DFT results

Within HISS, an O vacancy with added 2 H near the interface of Al2O3 on GaN(0001) (0.8 Å into the amorphous Al2O3 from interface 1, the Ga face, (0001), of GaN against Al2O3) (remark: one site in one model; shallow levels aren't counted; the passivant doesn't stay bonded at the defect; a nearby site is lower; a lower state of another sort isn't counted) is found to have an energetically favoured charge state with EF at the top of the GaN valence band of 4 e and a lowest-energy charge state with the Fermi level at the GaN CBM of 0.00 e.

substitutional Fe on the Ga site near the interface of Si3N4 on the polar faces of GaN (interface 1 (Si3N4 on Ga-polar GaN(0001)), 3.2 Å into the GaN) was studied in HISS (remark: one site in one model; shallow levels aren't counted), where its energetically favoured charge state with EF at the top of the GaN valence band equals 0.00 e and its lowest-energy charge state with the Fermi level at the GaN CBM equals -1 e.

an N vacancy in the interfacial region of pseudomorphic Al0.5Ga0.5N on GaN(0001) (interface 1: Ga-polar GaN(0001) in contact with Al0.5Ga0.5N, site 6.1 Å into Al0.5Ga0.5N with 2 Al and 2 Ga neighbours) was studied in HISS (remark: one site in one model; shallow levels aren't counted), where its energetically favoured charge state with EF at the top of the GaN valence band equals 3 e and its lowest-energy charge state with the Fermi level at the GaN CBM equals 0.00 e.

a Ga dangling bond (backed by three N) with added NH2 near the interface of Al2SiO5 on GaN(0001) (interface 1 (Al2SiO5 on Ga-polar GaN(0001)), 0.8 Å into the GaN) was studied in DFT-HSE06 (remark: one site in one model; shallow levels aren't counted; a lower structure may be missing; the passivant also bonds to other atoms; its depth differs with its charge), where its energetically favoured charge state with EF at the top of the GaN valence band equals 2 e and its lowest-energy charge state with the Fermi level at the GaN CBM equals 0.00 e.